First-principles data

An O atom (neighbours Ga at 1.85 Å (which has 4 O), Ga at 1.90 Å (5 O), In at 2.09 Å (3 O); 3.79 Å from the defect) at an O vacancy holding one H (charge -1; as H on metal; the missing O was bonded to 2 In and 2 Zn; nearest metals In at 1.5 Å, In at 2.1 Å, Zn at 2.5 Å, Zn at 2.6 Å and Ga at 3.9 Å) in low-density a-InGaZnO4 (ρ = 5.24 g/cm³) was studied in LAK ΔSCF on r2SCAN geometries (remark: not checked against measurements; a learned potential made the glass; metals trap two of the electrons, and in HSE06 such forms are almost never as stable as charge +1; without the cell's charged background, about 0.2 eV higher per unit of positive charge), where its core-level O 1s binding-energy shift (relative to its element's mean in the defect-free film) equals -0.37 eV.